Computed values

Q: What does GGA-PBEsol give for the band of the O-H stretch of weakly hydrogen-bonded OH bonded to Si (one mode per cell) at the reacting site after the step O-H* + SiCl4 → O-SiCl3* + HCl on amorphous SiO₂ with 4.1 OH/nm² (cell area 1.5 nm²) (remark: one small patch, and a learned potential made the glass; the product may have lower forms)?
A: The average interatomic distance in the bonds that stretch is 0.981 Å.

Task: estimate the r²SCAN result for interstitial O in amorphous InGaZnO4 (cooled at 270 K/ps) (at a site where it rests at charge 0 as a peroxide ion, with O bonded to In at 2.18 Å, In at 2.21 Å, and O bonded to In at 2.11 Å) (remark: a learned potential made the glass; not checked against measurements, and a related check on crystals missed; one site in one model).
Answer: E(0/2−) - E_VBM 0.75 eV

Q: What does HSE give for a vanadium dopant on a hafnium site in polar orthorhombic HfO₂ (Pca2₁) (remark: this method missed its lab check)?
A: The upper limit of the stable charge-state range is 1 e and the minimum stable charge state is -2 e.

Q: What does harmonic transition-state theory on r2SCAN+rVV10//rev-vdW-DF2 give for the decomposition of surface-bound CH₃CH(CH₃)CH(CH₃)CH₃ to surface-bound CH₃CH(CH₃)C(CH₃)CH₃ and hydrogen adatom on Ru(10-15) (remark: the same calculation in rev-vdW-DF2 missed its lab check on barriers)?
A: The log10 of the forward rate constant in s⁻¹ at 200 °C is 9.6, the log10 of the forward rate constant in s⁻¹ at 300 °C is 10.0, the log10 of the forward rate constant in s⁻¹ at 400 °C is 10.3, the log10 of the backward rate constant in site⁻¹ s⁻¹ at 300 °C and unit coverages is 5.7 and the log10 of the reactive sticking coefficient at 300 °C is 0.0.

Task: estimate the optB88-vdW//rev-vdW-DF2 result for MoF₅ + 5/4 SiH₄ → Mo + 5/4 SiF₄ + 5/2 H₂ (solid Mo, all other species gaseous) (remark: this method missed its lab check, putting depositions too far uphill).
Answer: reaction energy without zero-point or thermal corrections -5.67 eV, ΔG_rxn (200 °C, each gas at 1 bar) -6.19 eV, ΔG_rxn (300 °C, each gas at 1 bar) -6.29 eV and ΔG_rxn (400 °C, each gas at 1 bar) -6.39 eV

Q: What does harmonic transition-state theory on r2SCAN+rVV10//rev-vdW-DF2 give for the surface reaction MoOBr₂(a) → MoBr₂(a) + O(a) on the Si termination of hexagonal MoSi₂(10-11) (remark: the same calculation in rev-vdW-DF2 missed its lab check on barriers)?
A: The log10 of the forward rate constant in s⁻¹ at 200 °C is 2.9, the log10 of the forward rate constant in s⁻¹ at 300 °C is 4.7, the log10 of the forward rate constant in s⁻¹ at 400 °C is 5.9 and the log10 of the backward rate constant in site⁻¹ s⁻¹ at 300 °C and unit coverages is 5.2.

Q: What does DD-r2SCAN give for a complex of a substitutional nitrogen atom and an interstitial oxygen atom (N_Si–Oᵢ) in diamond cubic Si (Fd-3m) (most favourable atomic arrangement for each defect charge)?
A: The relaxation volume in charge state +1 with the Fermi level at the valence band maximum is -15.1 Å^3, the charge-state +1 relaxation volume, Fermi level pinned to the conduction band edge is -17.8 Å^3, the biaxial strain coefficient of the defect formation energy ((001) plane, tensile positive), lowest value over all orientations, charge state +1, Fermi energy at the valence-band edge is 108 meV/%, the upper bound over defect orientations of the formation energy change per unit tensile biaxial strain in the (001) plane, charge +1, Fermi level at VBM is 123 meV/%, the strain derivative of the defect formation energy for uniaxial stress along [110] (tensile strain positive), charge state +1, E_F at the VBM, minimum over defect orientations is 9 meV/% and the maximum strain derivative of the defect formation energy over orientations, uniaxial tension along [110], charge state +1, Fermi level at the VBM is 106 meV/%.

Q: What does B2GP-PLYP-D3(BJ)//ωB97X-D3(BJ) give for gaseous Mo(NCMe)2 (name: bis(acetonitrile)molybdenum) (remark: not checked against measurements)?
A: The ionisation energy (vertical) is 3.84 eV, the first adiabatic ionization energy is 3.84 eV, the electron affinity (adiabatic) is 0.44 eV and the anion VDE is 1.48 eV.